Simulation summary

crystal, symmetry, theory, calculated E_gap [eV], experiment
TaSe, R-3m, rev-vdW-DF2, 0.00, -
Ra2Ge, Pnma, HSE, 0.00, -
Mg2GaSbTe2, P3m1, r2SCAN+rVV10, 0.86, -
K5Na2LiSi8, P2_1, HSE, 1.97, -
Mg2Mn3O8, R-3m, HSE, 3.74, -
ScGeSbTe4, Pnma, HSE, 0.73, -
YGeSi, Cmcm, rev-vdW-DF2, 0.00, -
FeCoPt, Imma, r²SCAN, 0.00, -
InIrS3, R-3, HSE, 1.81, -
B2O3, I2_13, r²SCAN, 7.82, B2O3 (amorphous): optical gap 7.2 eV (UV absorption edge)
Ba2ZnP2, Ibam, r²SCAN, 0.93, -
Cs2SrCdBiAs, Pmc2_1, HSE, 0.81, -
CuAu3Ga2Al2Te8, P-4, HSE, 0.92, -
Pd2Au2H, I4/mmm, r²SCAN, 0.00, -
Li5Ni4GaTi2O12, C2, HSE, 4.19, -
Be4AlSbTe4, R3m, HSE, 1.62, -
Ca6CBi2, Fm-3m, r2SCANh, 0.89, -
ReGe2, C2/m, r²SCAN, 0.00, -
Zn3SiO5, P2_1, TASK, 3.63, -
AlVWO6, Cmmm, r2SCAN+U, 1.06, -
Hf3ON3, P4/mmm, r²SCAN, 0.00, -
Ba3Nb5O14N, P1, r2SCANh, 2.29, -
Cs3Bi2Sb5, P4_1, r2SCAN+rVV10, 1.22, -
InPaO3, Pm-3m, r2SCANh, 3.02, -
Bi2Ti2O7, P2_12_12_1, r2SCANh, 3.58, Bi2Ti2O7 (Fd-3m): band gap 3.0 eV
Rb6MnInO6, P2_1, r2SCANh, 2.21, -
K3BaCoHf4O12, P3m1, HSE, 3.24, -
YAgP2S6, P-31c, HSE06+D3, 3.13, -
MgMoSeO6, P2_12_12, an optimally tuned hybrid with spin-orbit coupling, 5.11, -
1T-SnS2, -, G0W0 with spin-orbit coupling, 2.30, "band gap 2.22 eV (hexagonal, 300 K)"
SrLa2O2(O2)2, C2/m, r²SCAN, 3.43, -
InZrF5, Cmce, HSE, 4.14, -